With RPBE, we obtain for a Ga₂Pt₃Er(0001) slab (P6₃/mmc, no. 194) an adsorption energy of CO by RPBE of -0.80 eV.

Calculations on the (310) surface of Ti2Ir2PtZn (C2/m) with RPBE yield an adsorption energy of CO by RPBE of -1.53 eV.

Calculations on a CoSn-type TlPt(0001) slab with RPBE yield an adsorption energy of CO by RPBE of -0.82 eV.

Calculations on the (0001) surface of CuTe (P3m1) with RPBE yield an adsorption energy of CO by RPBE of -0.13 eV, an adsorption energy of COOH by RPBE of -0.15 eV and an adsorption energy of CO less that of COOH by RPBE of 0.01 eV.

Calculations on PdPt2Ag12Au21 (P-1) with RPBE yield an adsorption energy of CO by RPBE of -1.31 eV, an adsorption energy of COOH by RPBE of -0.57 eV and an adsorption energy of CO less that of COOH by RPBE of -0.75 eV.

Calculations on In₅Pt₃MgTe (Fmm2, no. 42) with RPBE (remark: relaxed again to a volume 8% larger than its try's) yield an adsorption energy of CO by RPBE of -1.14 eV.

Calculations on a Ga₂Ir₅Hf(1 1 2) slab (P4/mmm, no. 123) with RPBE yield an adsorption energy of CO by RPBE of -2.19 eV.

With RPBE, we obtain for the (110) surface of Cu2Ti3O7 (P-1) an adsorption energy of CO by RPBE of -0.71 eV, an adsorption energy of H2O by RPBE of -0.51 eV and an adsorption energy of CO less that of H2O by RPBE of -0.20 eV.

With RPBE, we obtain for a Pd₂₀Mg₃Si₆(1 1 1) slab (Fm3̄m, no. 225) an adsorption energy of CO by RPBE of -0.96 eV.

Calculations on a Zn₄Ru₃Ni₉Ba₇KGeAs₁₅(0 0 1) slab (Pmm2, no. 25) (slab: large) with RPBE yield an adsorption energy of CO by RPBE of -0.14 eV.

With RPBE, we obtain for an In₃Ta₆C₄(0001) slab (R3m, no. 160) an adsorption energy of CO by RPBE of -0.07 eV.

Calculations on a Bi₂₅RhMg₂₄Li₂Na₂₆(0 1 0) slab (P2, no. 3) with RPBE (remark: relaxed again to a volume 8% larger than its try's) yield an adsorption energy of CO by RPBE of -1.97 eV.

Calculations on the (010) surface of MgRhTl (Cmcm) with RPBE (remark: relaxed again to a volume 8% larger than its try's) yield an adsorption energy of CO by RPBE of -0.02 eV.

Calculations on an InHg₅Ba₂(0 0 1) slab (Pmmn, no. 59) with RPBE (remark: relaxed again to an a axis 8% longer than its try's) yield an adsorption energy of CO by RPBE of -0.25 eV.

Calculations on a Nb₁₈N₁₉(0 0 1) slab (P4̄m2, no. 115) (slab: large) with RPBE yield an adsorption energy of CO by RPBE of -0.01 eV.

With RPBE, we obtain for a Ga₂PtMg(1 1 2) slab (Cmcm, no. 63) (slab: large) an adsorption energy of CO by RPBE of -1.02 eV.

Calculations on the (001) surface of Cr2AuB2 (I-4m2) (slab: large) with RPBE yield an adsorption energy of CO by RPBE of -0.36 eV.

With RPBE, we obtain for a WNb₃C₄(1 0 0) slab (Pm3̄m, no. 221) an adsorption energy of CO by RPBE of -1.05 eV.

With RPBE, we obtain for an InHg₅Ca₂(0 0 1) slab (Pmmn, no. 59) (remark: relaxed again to a volume 14% larger than its try's) an adsorption energy of CO by RPBE of -0.33 eV.

Calculations on Zn₅Ni₄MgGe₂ (Imma, no. 74) with RPBE (remark: relaxed again to a volume 9% larger than its try's) yield an adsorption energy of CO by RPBE of -1.15 eV.

With RPBE, we obtain for YMgAu2Sn2 (P-4m2) (slab: large) (remark: −0.62 eV on another face) an adsorption energy of CO by RPBE of -1.00 eV.

Calculations on a WTaN(0 0 1) slab (P4/nmm, no. 129) with RPBE yield an adsorption energy of CO by RPBE of -0.75 eV.

Calculations on an In₃Te₂(011̄5) slab (R3̄m, no. 166) with RPBE (remark: relaxed again to a volume 13% larger than its try's) yield an adsorption energy of CO by RPBE of -0.02 eV, an adsorption energy of COOH by RPBE of 0.26 eV and an adsorption energy of CO less that of COOH by RPBE of -0.28 eV.

Calculations on the (110) surface of Li3Rh4AgCd4Sn4 (P-43m) with RPBE yield an adsorption energy of CO by RPBE of -1.37 eV.